Computed values

Compound	System	Functional	Remark	Ga 2p XPS binding energy shift vs. the mean over Ga atoms in the defect-free film [eV]
am-InGaZnO4	Ga atom (neighbours O at 1.86, 1.89, 1.92, 1.93 and 2.00 Å; nearest metal In at 2.94 Å), pristine, quenched model 7	r2SCAN ΔSCF	not checked against measurements; a learned potential made the glass	-0.26